With r2SCAN, we obtain for Sc2InGa2N5 in C2/m an electron band mass of 0.59 mₑ.

Calculations on AgSSeY in No. 8 with r2SCAN (remark: doubtful) yield an electron band mass of 0.79 mₑ.

With MVS, we obtain for yttrium(III) selenide in No. 167 an electron band mass of 0.89 mₑ.

With PBEsol, we obtain for ClF2Na3 in No. 164 an electron band mass of 0.52 mₑ.

Calculations on AgAlGeSe4 in No. 82 with LDA (remark: doubtful) yield an electron band mass of 0.46 mₑ.

With PBEsol, we obtain for BrCl2Cs2I3Pb2 in No. 38 an electron band mass of 0.18 mₑ.

With PBEsol, we obtain for AlB2GaIn2P6 in No. 1 an electron band mass of 0.34 mₑ.

With PBEsol, we obtain for Mg4S2SeTe in I-42m an electron band mass of 0.24 mₑ.